Calculated properties

According to rev-vdW-DF2, F adsorbed on free-standing monolayer 1T-ZrSe₂ (remark: depends on the cell's size; not checked against measurements) has a binding energy of the free neutral atom to the sheet (positive if bound) of 3.62 eV.
At the LAK on r²SCAN geometries level, an O atom (neighbours Zn at 1.90 Å (which has 3 O), Zn at 1.96 Å (4 O), In at 2.06 Å (3 O); 4.19 Å from the defect) at an O vacancy holding one H (charge 0; as H on metal; the missing O was bonded to 2 In and 1 Zn; nearest metals Zn at 1.7 Å, In at 2.3 Å, In at 2.4 Å, Ga at 3.2 Å and Ga at 3.7 Å) in low-density amorphous InGaZnO₄ (4.75 g/cm³) (remark: not checked against measurements; a learned potential made the glass; this form is never the stable one in HSE06) shows an oxygen-17 isotropic hyperfine coupling (HFC) of -82.0 MHz, a smallest-magnitude ¹⁷O A-tensor principal component of -65.0 MHz, a ¹⁷O hyperfine principal value (intermediate in magnitude) of -65.0 MHz and a ¹⁷O hyperfine principal value (largest in magnitude) of -114 MHz.
At the DFT (r2SCAN) level, oxygen vacancy in amorphous In–Zn–O (In:Zn = 1:5) (remark: a learned potential made the glass; not checked against measurements) shows a σ(E_m) for long-range migration from the deepest site, over samples, q = +2 of 0.25 eV.
According to r²SCAN molecular dynamics, one impact of a neutral 25 eV He atom on adsorbate-free W(100) (incident along the normal, on a line that passes 0.35 Å from W 1.5 Å below the top and 1.87 Å from W 3.1 Å below the top, slab at 0 K, depths below the host's highest atom, negative above it) (remark: one trajectory, not a mean) has an E_k(slab) after 76.4 fs of 0.73 eV.
At the ωB97M-V//ωB97X-D3(BJ) level, the gas-phase dissociation SiCl3(StBu)⁺ → SiCl3 + StBu⁺ (rearranged) (remark: not checked against measurements) shows a dissociation energy at 0 K of 1.09 eV.
At the LAK on r²SCAN geometries level, a Zn atom (neighbours O at 1.90, 1.99 and 2.09 Å; H at 1.65 Å; nearest metal Zn at 2.77 Å; 1.65 Å from the defect) at an O vacancy holding one H (charge +1; as H on metal; the missing O was bonded to 1 In, 1 Ga and 2 Zn; nearest metals Zn at 2.0 Å, Zn at 2.0 Å, In at 2.5 Å, Ga at 2.9 Å and Ga at 3.2 Å) in In-Ga-Zn oxide (amorphous, 3:1:2 metal atomic ratio) (remark: such values missed their lab check; a learned potential made the glass) shows a ⁶⁷Zn quadrupolar coupling constant C_Q of 20.1 MHz and an asymmetry parameter of the nuclear quadrupole interaction of 0.48.
According to RPBE//rev-vdW-DF2, the reaction 3 Mo(C6H6)2(g) + 1/3 Si3H8(g) → Mo3Si(s) + 6 C6H6(g) + 4/3 H2(g) (remark: this method missed its lab check, putting depositions too far uphill) has a reaction energy (electronic) of -6.88 eV, a ΔG_rxn (200 °C, each gas at 1 bar) of -9.66 eV, a ΔG_rxn (300 °C, each gas at 1 bar) of -10.23 eV and a ΔG_rxn (400 °C, each gas at 1 bar) of -10.79 eV.
According to r²SCAN+rVV10, tetragonal (P42/nmc) Hf0.5Zr0.5O2 with Ga on 6.25% of the cation sites and F on 3.12% of the anion sites (stress-free, one quasi-random Hf15Zr15Ga2O62F2 cell) has a Ga effective coordination number of 4.4, a d_mean(Ga), bond length of 1.896 Å, a Hf effective coordination number of 6.4, a d_mean(Hf), bond length of 2.124 Å, a Zr effective coordination number of 6.6 and a d_mean(Zr), bond length of 2.144 Å.